DFT results

(001)-oriented Co2 Ga1 Ge1 Mn2 surface in Pmc21, no. 26
functional: r2SCAN
remark: perhaps lowered by a distortion
surface energy per unit area: 1.33 J m⁻²

Mg8Hg8Zn16OS31 in Cm, (100) surface
functional: r2SCAN
surface energy per unit area: 0.49 J m⁻²